Calculated properties

With r2SCAN with independent particles and HSE06's gap, at long wavelengths, we obtain for Ag2CdGeTe2Se2 (#5) an independent-particle birefringence Δn in the long-wavelength limit of 0.180 and an independent-particle refractive index in the long-wavelength limit of 3.05.

With r2SCAN with independent particles and HSE06's gap, at long wavelengths, we obtain for CuSbTeS (Pnma) an independent-particle birefringence Δn in the long-wavelength limit of 0.640 and an independent-particle refractive index in the long-wavelength limit of 3.99.

With r2SCAN+rVV10 with independent particles and HSE06's gap, at long wavelengths, we obtain for Lu2CdS4 (Fd-3m) an independent-particle birefringence Δn in the long-wavelength limit of 0.000 and an independent-particle refractive index in the long-wavelength limit of 2.37.

With r2SCAN+rVV10 with independent particles and HSE06's gap, at long wavelengths, we obtain for Cs4Cd3Te7 (Cm) an independent-particle birefringence Δn in the long-wavelength limit of 0.422 and an independent-particle refractive index in the long-wavelength limit of 2.45.

With r2SCAN+U with independent particles and r2SCAN+U's gap, at long wavelengths, we obtain for ZrTiV2O6 (#146) an independent-particle birefringence Δn in the long-wavelength limit of 0.073 and an independent-particle refractive index in the long-wavelength limit of 2.72.

Calculations on Cu3VO4 (#121) with r2SCAN+U with independent particles and r2SCAN+U's gap, at long wavelengths yield an independent-particle birefringence Δn in the long-wavelength limit of 0.044 and an independent-particle refractive index in the long-wavelength limit of 2.74.

Calculations on Tl2TaNbO6 (#146) with r2SCAN with independent particles and HSE06's gap, at long wavelengths yield an independent-particle birefringence Δn in the long-wavelength limit of 0.037 and an independent-particle refractive index in the long-wavelength limit of 1.98.

Calculations on InAlTe2I2 (#7) with r2SCAN+rVV10 with independent particles and HSE06's gap, at long wavelengths yield an independent-particle birefringence Δn in the long-wavelength limit of 0.036 and an independent-particle refractive index in the long-wavelength limit of 2.44.

Calculations on RbInBr2 (#62) with r2SCAN with independent particles and HSE06's gap, at long wavelengths yield an independent-particle birefringence Δn in the long-wavelength limit of 0.931 and an independent-particle refractive index in the long-wavelength limit of 2.27.

With r2SCAN with independent particles and HSE06's gap, at long wavelengths, we obtain for GaGe2AsH2Cl2 (#156) an independent-particle birefringence Δn in the long-wavelength limit of 0.541 and an independent-particle refractive index in the long-wavelength limit of 2.45.

With r2SCAN+rVV10 with independent particles and HSE06's gap, at long wavelengths, we obtain for KBaPrTeS2 (#63) an independent-particle birefringence Δn in the long-wavelength limit of 0.044 and an independent-particle refractive index in the long-wavelength limit of 2.38.

With r2SCAN with independent particles and HSE06's gap, at long wavelengths, we obtain for TlLaMo2O8 (#82) an independent-particle birefringence Δn in the long-wavelength limit of 0.063 and an independent-particle refractive index in the long-wavelength limit of 2.19.